DFT results

Q: What does r2SCAN meta-GGA give for the (100) surface of RhSbO4 (I41md) (ending in O over RhSbO2)?
A: The work function is 6.27 eV.

Q: What does r²SCAN+rVV10 give for C20H12Cd3N14S6 (110) (P-1) (terminated by S (out of CS) over C (out of CS) and CdCN, from the bulk band edges)?
A: The electron affinity is 4.10 eV.